Simulation summary

| crystal | case | method | remark | energy of the substitutional Zn above the most stable state of Zn there [eV] |
|---|---|---|---|---|
| diffusive transport of zinc along the Ir(111)/TiN(111) coincidence interface (TiN terminated by Ti) | 16:13 heterointerface supercell, azimuthal angle 13.9°, misfit strain of 0.8% and 0.8% accommodated in TiN | r²SCAN | this method missed its lab check; an idealized interface | 0.00 |